thermal atomic layer deposition of Cu on Cu(111) using Cu(hfac)2 followed by H2, doses: 10 Pa for 2 s then 100 Pa for 10 s, with 5 s purges, hfac: hexafluoroacetylacetonate
functional: a mean-field microkinetic model on rev-vdW-DF2 (worse than guessing on published processes)
remark: this model missed its lab check; the precursor already loosens a ligand as it lands; the model has no sink for the precursor's carbon, so any that stays limits growth; self-limited growth
net Cu growth per cycle (100 °C): 1.2 atoms/nm²
net Cu growth per cycle (400 °C): 1.4 atoms/nm²